Relaxed structures from a DFT study of these cases:
- bis(ethylcyclopentadienyl)ruthenium adsorbed on a full inhibitor layer of butanethiol (bound by BuSH → C4H9S* + ½ H2; 5.9 per nm²) on bare Cu(100)
- the reaction Ru(EtCp)2 → C14H17Ru* + H* (by C-H scission; Ru(EtCp)2 = bis(ethylcyclopentadienyl)ruthenium) at a full inhibitor layer of butanethiol (bound by BuSH → C4H9S* + ½ H2; 5.9 per nm²) on bare Cu(100)
- the reaction [C4H9S]* + Ru(EtCp)2 → EtCp* + [C4H9S]Ru(EtCp) (Ru(EtCp)2 = bis(ethylcyclopentadienyl)ruthenium) at a full inhibitor layer of butanethiol (bound by BuSH → C4H9S* + ½ H2; 5.9 per nm²) on bare Cu(100)
- bis(ethylcyclopentadienyl)ruthenium adsorbed on a full inhibitor layer of butanethiol (bound by BuSH → C4H9S* + ½ H2; 5.9 per nm²), less one molecule per cell, on bare Cu(100)
- the reaction Ru(EtCp)2 → C14H17Ru* + H* (by C-H scission; Ru(EtCp)2 = bis(ethylcyclopentadienyl)ruthenium) at a full inhibitor layer of butanethiol (bound by BuSH → C4H9S* + ½ H2; 5.9 per nm²), less one molecule per cell, on bare Cu(100)
- the reaction [C4H9S]* + Ru(EtCp)2 → EtCp* + [C4H9S]Ru(EtCp) (Ru(EtCp)2 = bis(ethylcyclopentadienyl)ruthenium) at a full inhibitor layer of butanethiol (bound by BuSH → C4H9S* + ½ H2; 5.9 per nm²), less one molecule per cell, on bare Cu(100)

They can include metastable forms and reference structures, such as a clean host or a free molecule. Learned potentials proposed many of the starting structures, and made any amorphous part.

A slab (C34Cu64H63RuS5), relaxed in r2SCAN+rVV10 with the first 32 atoms held:
167
Lattice="10.07 0 0 0 10.07 0 0 0 30" pbc="T T F"
Cu 1.259 1.259 6
Cu 3.776 1.259 6
Cu 6.294 1.259 6
Cu 8.811 1.259 6
Cu 1.259 3.776 6
Cu 3.776 3.776 6
Cu 6.294 3.776 6
Cu 8.811 3.776 6
Cu 1.259 6.294 6
Cu 3.776 6.294 6
Cu 6.294 6.294 6
Cu 8.811 6.294 6
Cu 1.259 8.811 6
Cu 3.776 8.811 6
Cu 6.294 8.811 6
Cu 8.811 8.811 6
Cu 0 0 7.78
Cu 2.518 0 7.78
Cu 5.035 0 7.78
Cu 7.552 0 7.78
Cu 0 2.518 7.78
Cu 2.518 2.518 7.78
Cu 5.035 2.518 7.78
Cu 7.552 2.518 7.78
Cu 0 5.035 7.78
Cu 2.518 5.035 7.78
Cu 5.035 5.035 7.78
Cu 7.552 5.035 7.78
Cu 0 7.552 7.78
Cu 2.518 7.552 7.78
Cu 5.035 7.552 7.78
Cu 7.552 7.552 7.78
Cu 3.789 1.244 9.538
Cu 1.233 3.794 9.539
Cu 1.22 6.28 9.547
Cu 3.786 6.289 9.539
Cu 6.325 6.287 9.547
Cu 1.22 1.26 9.554
Cu 6.321 1.261 9.566
Cu 8.81 1.27 9.595
Cu 3.775 3.787 9.573
Cu 6.322 3.781 9.573
Cu 8.83 3.786 9.587
Cu 8.831 6.295 9.594
Cu 1.231 8.811 9.568
Cu 3.764 8.815 9.621
Cu 6.304 8.824 9.587
Cu 8.795 8.786 9.591
Cu 2.544 2.563 11.235
Cu 0.002 0.014 11.329
Cu 4.971 2.575 11.318
Cu 2.526 4.987 11.329
Cu 4.974 4.984 11.328
Cu 2.508 7.539 11.28
Cu 4.972 7.583 11.349
Cu 7.532 0.03 11.45
Cu 0.023 2.613 11.45
Cu 7.606 2.565 11.447
Cu 7.691 5.016 11.42
Cu 7.54 7.544 11.385
Cu 2.526 10.035 11.38
Cu 4.977 10.028 11.375
Cu 0.04 7.442 11.469
H 8.791 3.731 12.028
S 6.222 6.215 12.703
S 6.156 1.36 12.757
S 8.904 8.865 12.829
S 1.526 1.44 12.851
S 1.411 6.148 12.854
Cu 8.946 3.669 13.618
H 3.418 6.973 13.894
H 3.482 2.004 14.099
C 2.365 6.982 14.196
H 2.041 8.026 14.201
C 2.422 2.012 14.368
H 0.427 9.497 14.449
H 2.106 3.047 14.526
C 6.349 6.313 14.526
C 9.423 9.337 14.537
C 6.295 1.439 14.59
H 8.965 0.239 14.743
H 7.413 6.431 14.729
H 7.318 1.776 14.785
H 5.825 7.226 14.822
H 6.526 9.384 14.757
H 5.614 2.224 14.923
H 6.352 4.215 14.86
H 4.746 4.943 14.951
C 5.799 5.09 15.221
H 4.919 9.958 15.158
H 2.359 0.096 15.332
C 5.986 0.12 15.266
H 9.444 7.321 15.256
C 9.329 3.996 15.499
H 0.356 4.069 15.54
C 2.132 1.142 15.572
H 2.533 5.316 15.556
C 2.197 6.36 15.57
C 9.103 8.306 15.594
H 8.981 5.026 15.683
H 8.022 8.23 15.73
H 1.064 1.191 15.809
H 1.143 6.334 15.86
H 4.062 7.129 16.27
H 2.728 8.217 16.492
H 4.009 1.464 16.567
H 9.297 2.112 16.58
C 3.013 7.163 16.575
C 6.382 0.181 16.741
H 7.788 2.984 16.675
C 8.874 3.119 16.681
C 5.963 5.221 16.731
H 7.472 0.251 16.808
C 2.943 1.579 16.782
H 0.77 8.638 16.818
H 2.788 2.652 16.924
C 9.753 8.638 16.935
H 7.032 5.271 16.956
H 5.539 6.169 17.067
H 6.007 1.112 17.177
H 4.251 4.003 17.192
H 6.223 8.13 17.151
H 9.492 9.662 17.23
H 5.778 3.134 17.299
C 5.294 4.092 17.495
H 4.774 9.054 17.538
C 5.865 9.078 17.555
H 9.624 6.63 17.745
C 9.273 3.675 18.025
C 2.863 6.703 18.016
C 9.346 7.651 18.019
H 2.74 9.829 17.952
C 2.575 0.834 18.056
H 1.389 3.224 18.117
H 3.123 5.649 18.124
H 8.265 7.658 18.175
H 1.522 0.987 18.299
H 1.834 6.815 18.359
C 0.525 3.677 18.575
H 5.308 4.257 18.574
H 6.181 9.138 18.598
H 3.508 7.275 18.688
H 3.165 1.181 18.908
H 7.397 4.581 18.856
H 8.223 0.13 18.984
C 8.453 4.4 18.955
H 9.817 7.879 18.978
H 5.991 1.672 19.405
C 0.524 4.393 19.809
C 8.507 0.633 19.895
Ru 9.254 2.679 19.993
C 9.262 4.845 20.046
H 0.604 0.102 20.118
H 1.38 4.568 20.444
C 9.804 0.62 20.492
C 6.166 1.618 20.484
C 7.631 1.414 20.718
H 5.624 0.73 20.835
H 4.543 2.996 20.893
H 6.149 3.747 20.868
H 8.927 5.428 20.891
C 5.592 2.855 21.162
C 9.742 1.394 21.69
C 8.406 1.878 21.831
H 5.645 2.773 22.249
H 0.488 1.575 22.373
H 8.044 2.498 22.637

A slab (C20Cu64H45S5), relaxed in r2SCAN+rVV10 with the first 32 atoms held:
134
Lattice="10.07 0 0 0 10.07 0 0 0 27.5" pbc="T T F"
Cu 1.259 1.259 6
Cu 3.776 1.259 6
Cu 6.294 1.259 6
Cu 8.811 1.259 6
Cu 1.259 3.776 6
Cu 3.776 3.776 6
Cu 6.294 3.776 6
Cu 8.811 3.776 6
Cu 1.259 6.294 6
Cu 3.776 6.294 6
Cu 6.294 6.294 6
Cu 8.811 6.294 6
Cu 1.259 8.811 6
Cu 3.776 8.811 6
Cu 6.294 8.811 6
Cu 8.811 8.811 6
Cu 0 0 7.78
Cu 2.518 0 7.78
Cu 5.035 0 7.78
Cu 7.552 0 7.78
Cu 0 2.518 7.78
Cu 2.518 2.518 7.78
Cu 5.035 2.518 7.78
Cu 7.552 2.518 7.78
Cu 0 5.035 7.78
Cu 2.518 5.035 7.78
Cu 5.035 5.035 7.78
Cu 7.552 5.035 7.78
Cu 0 7.552 7.78
Cu 2.518 7.552 7.78
Cu 5.035 7.552 7.78
Cu 7.552 7.552 7.78
Cu 6.327 1.237 9.542
Cu 3.775 1.275 9.536
Cu 6.3 6.284 9.549
Cu 8.809 1.243 9.598
Cu 1.24 1.269 9.555
Cu 8.797 3.742 9.597
Cu 1.266 3.801 9.571
Cu 3.748 3.789 9.612
Cu 6.285 3.763 9.569
Cu 1.26 6.316 9.577
Cu 3.776 6.294 9.565
Cu 8.797 6.313 9.579
Cu 1.267 8.829 9.583
Cu 3.798 8.807 9.591
Cu 6.314 8.784 9.587
Cu 8.798 8.804 9.571
Cu 2.551 0.049 11.293
Cu 4.98 2.515 11.326
Cu 4.943 4.944 11.343
Cu 10.043 5.033 11.279
Cu 5.019 10.032 11.304
Cu 0.055 0.035 11.373
Cu 7.578 2.518 11.38
Cu 2.538 2.598 11.364
Cu 10.04 2.574 11.391
Cu 7.616 4.95 11.368
Cu 2.433 5.084 11.443
Cu 0.073 7.504 11.359
Cu 7.565 7.505 11.445
Cu 5.022 7.557 11.368
Cu 2.542 7.662 11.377
Cu 7.554 10.04 11.428
S 6.241 6.115 12.736
S 6.125 1.284 12.817
S 8.936 8.835 12.831
S 1.317 1.73 13.025
S 2.875 6.451 13.225
H 3.662 0.146 13.712
H 1.192 3.949 13.949
H 0.662 6.267 14.236
H 1.321 7.902 14.349
H 8.539 0.478 14.422
C 1.248 2.961 14.413
H 4.829 9.08 14.354
C 5.397 1.085 14.519
C 1.566 6.842 14.46
C 8.988 9.558 14.528
C 4.356 10.051 14.545
H 4.683 4.513 14.629
C 6.16 6.062 14.572
H 9.225 2.656 14.714
H 4.946 2.05 14.753
H 10.048 9.694 14.755
H 2.2 2.888 14.95
H 6.335 3.945 14.873
H 7.172 6.268 14.924
H 5.504 6.89 14.856
C 5.634 4.752 15.12
H 6.23 0.908 15.203
C 0.067 2.695 15.324
H 7.241 8.578 15.297
H 8.748 7.732 15.617
C 8.289 8.726 15.578
H 2.701 9.346 15.697
H 0.179 1.71 15.792
C 2.117 6.548 15.846
C 3.558 10.01 15.846
H 9.777 4.719 15.917
H 2.305 5.472 15.94
H 3.095 7.033 15.938
H 3.139 0.934 16.042
C 9.968 3.756 16.403
C 5.434 4.851 16.632
H 3.892 3.34 16.806
H 7.895 3.284 16.817
H 4.759 5.688 16.842
H 0.232 6.575 16.894
H 1.082 8.106 16.904
H 4.766 8.535 16.868
H 7.781 0.235 16.953
H 0.833 3.871 16.962
C 1.226 7.022 16.987
C 8.361 9.374 16.959
C 4.366 9.538 17.047
H 5.522 2.727 17.085
H 6.388 5.101 17.11
C 4.862 3.583 17.249
H 9.396 9.667 17.171
H 5.214 0.128 17.25
C 8.833 3.423 17.362
H 9.038 2.497 17.904
H 6.838 8.115 17.856
H 3.758 9.497 17.953
H 8.679 4.215 18.098
H 8.488 7.559 18.133
C 7.857 8.449 18.059
H 4.718 3.691 18.326
C 1.814 6.682 18.35
H 1.924 5.6 18.467
H 2.804 7.128 18.469
H 7.859 8.942 19.033
H 1.184 7.043 19.166

A slab (C23Cu64H45S4), relaxed in r2SCAN+rVV10 with the first 32 atoms held:
136
Lattice="10.07 0 0 0 10.07 0 0 0 30" pbc="T T F"
Cu 1.259 1.259 6
Cu 3.776 1.259 6
Cu 6.294 1.259 6
Cu 8.811 1.259 6
Cu 1.259 3.776 6
Cu 3.776 3.776 6
Cu 6.294 3.776 6
Cu 8.811 3.776 6
Cu 1.259 6.294 6
Cu 3.776 6.294 6
Cu 6.294 6.294 6
Cu 8.811 6.294 6
Cu 1.259 8.811 6
Cu 3.776 8.811 6
Cu 6.294 8.811 6
Cu 8.811 8.811 6
Cu 0 0 7.78
Cu 2.518 0 7.78
Cu 5.035 0 7.78
Cu 7.552 0 7.78
Cu 0 2.518 7.78
Cu 2.518 2.518 7.78
Cu 5.035 2.518 7.78
Cu 7.552 2.518 7.78
Cu 0 5.035 7.78
Cu 2.518 5.035 7.78
Cu 5.035 5.035 7.78
Cu 7.552 5.035 7.78
Cu 0 7.552 7.78
Cu 2.518 7.552 7.78
Cu 5.035 7.552 7.78
Cu 7.552 7.552 7.78
Cu 6.305 1.224 9.54
Cu 3.781 1.281 9.536
Cu 6.28 3.751 9.55
Cu 6.284 6.302 9.528
Cu 8.806 1.221 9.594
Cu 1.204 1.294 9.588
Cu 8.833 3.731 9.567
Cu 1.246 3.825 9.603
Cu 3.755 3.816 9.61
Cu 1.267 6.301 9.616
Cu 3.784 6.305 9.576
Cu 8.852 6.294 9.571
Cu 1.261 8.814 9.553
Cu 3.811 8.812 9.582
Cu 6.302 8.802 9.622
Cu 8.79 8.799 9.577
Cu 7.631 4.958 11.231
Cu 2.517 0.102 11.251
Cu 7.539 2.501 11.3
Cu 2.476 2.583 11.297
Cu 4.999 4.945 11.343
Cu 4.914 2.523 11.353
Cu 10.05 2.478 11.438
Cu 0.031 5.023 11.433
Cu 0.072 7.51 11.383
Cu 7.581 7.524 11.373
Cu 5.013 7.565 11.444
Cu 2.508 7.711 11.353
Cu 0.078 10.046 11.366
Cu 4.959 10.028 11.355
Cu 2.525 5.119 11.475
Cu 7.606 10.027 11.492
S 6.183 1.272 12.744
S 6.402 6.099 12.682
S 9.03 8.785 12.951
S 3.332 6.758 13.161
H 8.173 2.93 13.366
C 9.213 3.234 13.36
C 9.655 4.597 13.519
H 9.003 5.453 13.634
C 0.244 2.391 13.676
H 0.207 1.318 13.753
H 3.408 2.743 13.756
C 0.921 4.535 13.981
C 1.336 3.202 14.076
H 1.518 5.384 14.237
H 2.43 0.58 14.33
C 6.509 6.19 14.503
C 6.169 1.292 14.581
C 2.659 2.714 14.569
H 1.416 7.306 14.563
H 7.513 6.555 14.722
C 2.498 7.391 14.685
C 9.44 9.331 14.688
H 0.445 9.52 14.683
H 8.929 0.217 14.82
H 6.926 4.112 14.796
H 5.783 6.955 14.793
H 2.74 8.454 14.779
H 6.577 9.268 14.8
H 7.151 1.656 14.899
H 5.424 2.035 14.873
H 5.222 4.536 14.942
H 4.877 9.671 14.851
C 2.585 1.303 15.138
C 6.237 4.868 15.188
C 5.865 10.006 15.184
H 3.03 3.408 15.332
H 2.983 5.523 15.626
H 3.503 1.031 15.658
H 9.544 7.409 15.668
H 1.755 1.213 15.845
C 9.083 8.392 15.82
C 3.013 6.589 15.873
H 8.003 8.229 15.857
H 4.069 6.824 16.024
C 5.926 0.017 16.709
C 6.411 4.984 16.7
H 7.431 5.321 16.919
H 6.957 0.227 17.014
H 5.338 0.878 17.044
H 1.198 6.534 17.004
H 6.826 2.898 17.114
H 5.741 5.76 17.081
H 5.966 7.951 17.088
H 0.558 9.103 17.135
H 5.117 3.325 17.209
C 2.246 6.803 17.168
H 4.361 8.677 17.182
C 9.541 8.984 17.153
H 9.133 9.996 17.252
C 6.129 3.678 17.426
H 2.254 7.863 17.442
C 5.417 8.839 17.409
H 2.823 4.911 18.052
C 2.816 5.973 18.311
H 9.513 7.126 18.274
C 9.121 8.142 18.35
H 8.033 8.071 18.413
H 6.216 3.791 18.509
H 3.846 6.267 18.532
H 5.517 8.918 18.494
H 2.233 6.092 19.226
H 9.483 8.57 19.286

A molecule (C11H18RuS), relaxed in r2SCAN+rVV10:
31
C11H18RuS
C 0.394 -3.628 0.747
C 1.59 -2.927 0.116
C 1.291 -1.467 -0.211
C 2.472 -0.752 -0.835
S 2.114 0.997 -1.233
H 0.1 -3.135 1.677
H -0.468 -3.609 0.076
H 0.614 -4.671 0.978
H 1.887 -3.451 -0.798
H 2.45 -2.979 0.792
H 0.435 -1.408 -0.892
H 0.997 -0.934 0.698
H 2.777 -1.231 -1.768
H 3.335 -0.753 -0.164
Ru 0.612 2.297 -0.359
C -1.425 2.975 -0.214
C -1.247 1.673 0.381
C -1.987 0.422 0.041
C -2.228 0.226 -1.451
C -0.29 1.833 1.454
C 0.111 3.215 1.496
C -0.609 3.911 0.48
H -2.056 3.198 -1.06
H -1.433 -0.43 0.444
H -2.95 0.44 0.569
H -1.279 0.225 -1.99
H -2.847 1.024 -1.864
H -2.739 -0.719 -1.639
H 0.043 1.053 2.122
H 0.828 3.649 2.175
H -0.493 4.955 0.229

A molecule (C11H18RuS), relaxed in r2SCAN+rVV10:
31
C11H18RuS
C 3.147 1.052 0.962
C 1.693 1.33 0.603
C 0.976 2.292 1.547
C -0.246 2.922 0.907
S -1.351 1.71 0.071
H 3.227 0.669 1.982
H 3.589 0.317 0.289
H 3.737 1.969 0.902
H 1.208 0.297 0.716
H 1.637 1.703 -0.433
H 0.691 1.756 2.458
H 1.671 3.085 1.843
H 0.062 3.645 0.146
H -0.847 3.453 1.646
Ru -0.027 0.053 -0.643
C 0.469 -2.051 -0.842
C -0.956 -1.835 -0.784
C -1.878 -2.446 0.219
C -3.17 -1.672 0.445
C -1.311 -1.022 -1.92
C -0.1 -0.705 -2.624
C 0.989 -1.366 -1.972
H 1.038 -2.626 -0.126
H -2.113 -3.465 -0.115
H -1.335 -2.554 1.163
H -3.763 -1.614 -0.469
H -2.954 -0.654 0.773
H -3.782 -2.161 1.203
H -2.303 -0.693 -2.184
H -0.024 -0.085 -3.504
H 2.026 -1.305 -2.262
